LDA run on Hf2Ir (I4/mmm) finished: average volume per atom = 18 Å3/atom
r2SCAN run on tetragonal Na2HgSnSe4 (No. 82) finished: average volume per atom = 31 Å3/atom
AM05 run on tetragonal NaCd2AlS4 (No. 121) finished: average volume per atom = 24 Å3/atom
GFN1-xTB (tight binding) run on rhombohedral Ge6SiC (No. 160) finished: average volume per atom = 21 Å3/atom